PBEsol gives a (0001) slab of ilmenite-type NiTiO3 (18.1 Å thick layer) (remark: not the ground state) a magnetic moment of 0.4 μ_B/atom.

PET-OMat-S (machine-learned potential) gives BeZnSTe in Cm a V/N of 21 A^3/atom.

r2SCAN+D3(BJ) predicts that a Sn atom occupying a Sb lattice site in paraelectric SbSI in Pnma (site fraction 1/8) has an a of 8.663 Å, a lattice constant b of 4.061 Å, a lattice constant c of 10.31 Å, a ⟨d_NN⟩ (dopant site, 3-fold coordination) of 2.637 Å and a lattice volume change on a per-atom basis of 0.279 %.

r2SCAN gives Zn substituting for Ga in InGa in Pm-3m (1 in 16) a substitutional energy of 0.0 eV.